Calculated properties

formula  space group  system  method  remark  formation energy [eV]
Mn14FeCo  P4/mmm  neutral manganese vacancy (VMn) (site 4 of 5), 32-atom cell, from the pure elements  PET-OMat-S (machine-learned potential)  doubtful: it relaxed to a cell whose proportions differ from the given one's by over 8%  2.5
Nb3W5  Im-3m  neutral tungsten vacancy (VW) (next to 6 Nb and 2 W), 32-atom cell, Nb-rich  r2SCAN  -  3.4
Ga5AlSn  P4/mmm  neutral interstitial carbon atom (C_i), 28-atom cell, from the pure elements  HSE06  doubtful: it includes the strain energy of another functional's geometry  5.1
NaBe4As3  R-3m  neutral sodium vacancy (VNa), 32-atom cell, from the pure elements  HSE06  doubtful: it includes the strain energy of another functional's geometry  1.9
TaNb2WS8  R3m  neutral sulfur vacancy (VS) (site 6 of 8), 36-atom cell, from the pure elements  HSE06+D3(BJ)  doubtful: it includes the strain energy of another functional's geometry  2.8
AgNi2GaF8  Cmmm  neutral Ga-on-Ni antisite, 24-atom cell, from the pure elements  HSE06  doubtful: it includes the strain energy of another functional's geometry  1.6
TaSn3S2Se6  P3m1  neutral sulfur antisite on the selenium site (SSe) (site 5 of 6), 36-atom cell, from the pure elements  rev-vdW-DF2  doubtful: it includes the strain energy of another functional's geometry  -0.3
Pu2O2S  P-3m1  neutral plutonium vacancy (VPu), 30-atom cell, from the pure elements  MS0  doubtful: it includes the strain energy of another functional's geometry  3.9